Calculated properties

With DFT (PBEsol), we obtain for the band of the Si-O stretch of O bonded to Mo and Si (mixed with the antisymmetric Mo-O stretch of O bonded to Mo and Si; one mode per cell) at the reacting site after the step O-H* + O-MoOCl3* → (O)2MoOCl2* + HCl (earlier: MoOCl4 binds at O-H and loses Cl as HCl) on a-SiO₂ (4.1 OH/nm²) (lateral cell size 1.5 nm²) (remark: such values missed their lab check in r2SCAN+rVV10; one small patch, and a learned potential made the glass; another conformer than in r2SCAN+rVV10; the product may have lower forms) a harmonic vibrational frequency of 918 cm-1.